DFT results

PET-MAD-S 1.6 (machine-learned potential) predicts that Sc4AuCu2Zn (R-3m) (remark: without LO-TO splitting) has a maximum zone-center phonon frequency (no LO-TO splitting) of 228 cm^-1.